Sr<sub>2</sub>CaBN<sub>3</sub>(110) surface (P4/mmm), Sr<sub>2</sub>CaBN<sub>3</sub>-terminated, with Sr<sub>2</sub>CaBN<sub>3</sub> beneath by r2SCAN -> calculated E<sub>g</sub>,surf 1.02 eV
2H-Si(0001) surface, Si-terminated, with Si beneath by r2SCAN -> calculated E<sub>g</sub>,surf 0.00 eV
Ca2Bi2O2S3 (C2/m), (10-1) surface, ending in Ca over O by r2SCAN -> calculated E<sub>g</sub>,surf 2.02 eV
Ge<sub>2</sub>MoO<sub>6</sub>(11-1) surface (C2/c), O-terminated, with Ge beneath by r2SCAN+U -> calculated E<sub>g</sub>,surf 1.42 eV
La<sub>3</sub>AuSiS<sub>7</sub>(10-10) surface (P6<sub>3</sub>), S-terminated, with S and La beneath by r2SCAN -> calculated E<sub>g</sub>,surf 1.99 eV
Sr3V2O8 (R-3m), (01-15) surface, ending in O over 2 O by r2SCAN -> calculated E<sub>g</sub>,surf 3.98 eV
KNa<sub>2</sub>BN<sub>2</sub>(100) surface (I4/mmm), KNa<sub>2</sub>BN<sub>2</sub>-terminated, with KNa<sub>2</sub>BN<sub>2</sub> beneath by r2SCAN -> calculated E<sub>g</sub>,surf 1.15 eV
Al<sub>2</sub>Ge<sub>2</sub>O<sub>7</sub>(11-1) surface (C2/c), terminated by 2 O, with AlO beneath by r2SCAN -> calculated E<sub>g</sub>,surf 4.25 eV